NbVAu₂ (P4/mmm)
functional: PET-OMat-S (machine-learned potential)
min. optical phonon freq. at Γ (imag. as negative): 66.89 cm-1

η-Ti3N2 (R-3m)
functional: HSE06
remark: without LO-TO splitting
maximum zone-center phonon frequency (no LO-TO splitting): 568 cm-1

RbMg₄P₂As (P4/mmm)
functional: r²SCAN+SOC
calculated E_g^dir: 1.874 eV

ScAu₄Zn₃ (P4/mmm)
functional: r2SCAN
near-Fermi-level density of states (DOS, window half-width ≈ 0.2 eV): 0.320 states/eV per atom

Na₂AuCoO₄ (Cm), (100) in-plane biaxial strain of +1.5%, no out-of-plane cell relaxation
functional: PBEsol
remark: doubtful: it relaxed to a cell whose proportions differ from the given one's by over 8%
magnetization M: 0.0 μB/atom

CsMgAgS₂ (Cmme)
functional: PET-OMAD-S+D3(BJ) (machine-learned potential)
K_0: 28 GPa

PdAgNiSn2 (P3m1)
functional: HSE06
V/N: 18 Å³/atom

Ba₂CuSe₃ (Immm)
functional: MACE-MPA-0 (machine-learned potential)
isotropic shear modulus μ (Hill approximation): 13.92 GPa
polycrystalline Young's modulus (Hill): 37.12 GPa
VRH Poisson's ratio: 0.334
longitudinal sound velocity v_l (polycrystalline): 3.299 km/s
S-wave velocity of the polycrystalline material: 1.648 km/s
Debye temperature from elastic wave velocities: 175.1 K